Calculated properties

HSE06 hybrid DFT predicts that monoclinic LiScC2N4 (space group P2/m) has a calculated E_gap of 3.1 eV.
DFT (PBE) predicts that tetragonal Bi4In4Cs3 (space group I4/mmm) has a minimum plasma frequency over all directions of 0.66 eV, a maximum directional plasma frequency ωp,max of 4.03 eV, an rms Fermi velocity of 7.95 10⁵ m/s, a resistivity–mean free path product of 38.5 10⁻¹⁶ Ω m², a ρ × λ (best axis) of 26.3 10⁻¹⁶ Ω m² and a ρλ figure of merit along the least favorable axis of 570.3 10⁻¹⁶ Ω m².
r²SCAN+rVV10 gives hexagonal Pt2CaNaP2 (space group P-6m2) an integrated solar absorptance A_sol of an optically flat surface of 42 %, a plasmonic FOM (−Re ε/Im ε) at 633 nm of 1.01 and a R(633 nm) of 56 %.
r2SCAN meta-GGA predicts that cubic IrNiLi2H6 (space group Fm-3m) has a calculated E_gap of 0.0 eV.
r²SCAN with independent particles and HSE06's gap, where absorption reaches 1 per μm gives RbLiSn2P2 (space group P-3m1) (gap: HSE06, wavelength: 589, thickness: 500) (remark: by direct transitions alone, 0.24 eV above the indirect gap) a photon energy at which the absorption coefficient reaches 1 μm⁻¹ of 0.93 eV.
r2SCAN meta-GGA predicts that orthorhombic Na3H3O2 (space group Imm2) has a formation enthalpy of -1.1 eV atom⁻¹.
anisotropic Eliashberg theory in PBEsol gives L12 Au3Ag a critical temperature within the anisotropic Migdal–Eliashberg formalism of 0.0 K.
r2SCAN meta-GGA gives Tm3ScTe6 (space group C2/m) a static εr of 22.